{"compound": "Ca5Bi2O2", "space_group": "P4/mmm, tetragonal", "system": "under biaxial strain of +3.6% in the (001) plane, other dimensions fixed", "method": "GW (G₀W₀@HSE06)", "calculated band gap [eV]": 2.27}
{"compound": "MgZnLa2In2", "space_group": "C2/m, monoclinic", "method": "DFT (PBEsol)", "remark": "doubtful: it relaxed to a cell whose proportions differ from the given one's by over 8%", "calculated band gap [eV]": 0.00}